We ran ωB97M-V//PBE0-D3(BJ) on the gas-phase reaction Zr(MeCp)2Me(OMe) + NH3 → Zr(MeCp)Me(NH2)(OMe) + MeCpH (remark: not checked against measurements) and found that its heat of reaction at 298 K (ΔH, negative if exothermic) is 90.3 kJ mol⁻¹, its Gibbs free energy of reaction at 298 K and 1 bar is 72 kJ mol⁻¹, its Gibbs free energy of reaction at 500 K and 1 bar is 59 kJ mol⁻¹ and its Gibbs free energy of reaction at 700 K and 1 bar is 45 kJ mol⁻¹.

We ran PBE0-D3(BJ)//ωB97X-D3(BJ) on the gas-phase abstraction TiCpCl3 + CH3 → TiCpCl2 + CH3Cl (remark: the same calculation in ωB97M-V missed its lab check on transition metals' reaction enthalpies) and found that its heat of reaction ΔH at 298 K is -9.0 kJ mol⁻¹.

When the gas-phase reaction HfCl4 + Si(OH)(OSiH3)3 → Hf(OH)Cl3 + SiCl(OSiH3)3 (second reactant: a molecular model of a lone silanol; surface modeled: silica) is calculated with ωB97M-V//ωB97X-D3(BJ) (remark: not checked against measurements), the heat of reaction ΔH at 298 K is 21.4 kJ mol⁻¹, the ΔG of reaction at 100 °C and 1 bar is 14.1 kJ mol⁻¹, the ΔG of reaction at 200 °C and 1 bar is 11.9 kJ mol⁻¹, the ΔG of reaction at 300 °C and 1 bar is 9.7 kJ mol⁻¹ and the ΔG of reaction at 400 °C and 1 bar is 7.5 kJ mol⁻¹.

We ran CCSD(T)//PBE0-D3(BJ) on the gas-phase reaction Ge2H6 + NH3 → GeH2(GeH3)(NH2) + H2 (remark: not checked against measurements) and found that its heat of reaction at 298 K (ΔH, negative if exothermic) is 18.8 kJ mol⁻¹.

When the gas-phase reaction Al(CH2CHCH2)Cl2 → Al(CH2CHCH2)Cl + Cl is calculated with ωB97M-V//PBE0-D3(BJ) (remark: not checked against measurements), the ΔH_rxn at 298 K is 490.7 kJ mol⁻¹.

We ran ωB97M-V//PBE0-D3(BJ) in PySCF on the gas-phase reaction SiBr3N(CH3)2 → SiBr3NCH3 + CH3 and found that its ΔH_rxn at 298 K is 364.5 kJ mol⁻¹.

We ran CCSD(T)//PBE0-D3(BJ) on the gas-phase reaction CH3F → CH3 + F (remark: not checked against measurements) and found that its ΔH_rxn at 298 K is 455.2 kJ mol⁻¹.

When the gas-phase silylation WCl5 + SiHCl3 → W(SiCl3)Cl4 + HCl is calculated with ωB97M-V//ωB97X-D3(BJ) (remark: not checked against measurements; strong spin-orbit coupling is left out), the heat of reaction ΔH at 298 K is 72.4 kJ mol⁻¹, the ΔG of reaction at 100 °C and 1 bar is 80.1 kJ mol⁻¹, the ΔG of reaction at 200 °C and 1 bar is 82.4 kJ mol⁻¹, the ΔG of reaction at 300 °C and 1 bar is 84.6 kJ mol⁻¹ and the ΔG of reaction at 400 °C and 1 bar is 86.8 kJ mol⁻¹.